r2SCAN run on rhombohedral Fe3Ni3In2N2 (space group R-3m, no. 166), (01-12) facet finished: surface energy σ = 1.22 J m-2
r2SCAN run on Nb3Ni2Si (space group Imma), (013) surface, no spin finished: surface energy σ = 2.56 J m-2
r2SCAN run on cubic PtN2 (space group Pa-3, no. 205), (302) facet (remark: perhaps lowered by a distortion) finished: surface energy σ = 2.44 J m-2
r2SCAN run on Sr2ThSi4O12 (space group P4/nbm), (001) surface finished: surface energy σ = 1.42 J m-2
r2SCAN run on monoclinic WPt3 (space group C2/m, no. 12), (112) facet finished: surface energy σ = 2.14 J m-2
r²SCAN+rVV10 run on orthorhombic LiSr2CuAs2 (space group Pmmn, no. 59), (111) facet finished: surface energy σ = 0.85 J m-2
r2SCAN run on hexagonal Ba3InRu2O9 (space group P6_3/mmc, no. 194), (0001) facet finished: surface energy σ = 0.97 J m-2
r²SCAN+rVV10 run on orthorhombic CdIn2GeP4 (space group Pmn2_1, no. 31), (010) facet finished: surface energy σ = 0.75 J m-2
r²SCAN+rVV10 run on hexagonal TiSnO3 (space group P6_322, no. 182), (0001) facet finished: surface energy σ = 0.13 J m-2
r2SCAN run on Li3Ta6W2Ir8Al5Sn3 (space group R3m), (11-20) surface finished: surface energy σ = 2.40 J m-2
r2SCAN run on LaPd2Ge (space group Pnma), (100) surface finished: surface energy σ = 1.14 J m-2
r2SCAN run on monoclinic ThSiO4 (space group P2_1/c, no. 14), (110) facet finished: surface energy σ = 0.79 J m-2